Simulation summary

Task: estimate the PET-OMat-S (machine-learned potential) result for Mn3Si4 (space group #139) (remark: without LO-TO splitting).
Answer: highest phonon wavenumber at q = 0 (without LO–TO splitting) 481 cm⁻¹

Q: What does HSE06 give for Pt3Cd (space group Pm-3m) (on the lattice of Pt3In) (remark: without LO-TO splitting)?
A: The highest phonon wavenumber at q = 0 (without LO–TO splitting) is 188 cm⁻¹.

Task: estimate the GLLB-SC result for Hf4TiS6Se4 (space group #156) (-1% strain applied along the [1-100] axis).
Answer: calculated minimum direct band gap 0.801 eV

Q: What does PET-OMAD-S (machine-learned potential) give for Mo3TiC2Sn2 (space group #156)?
A: The atomic volume is 14.4 Å3/atom.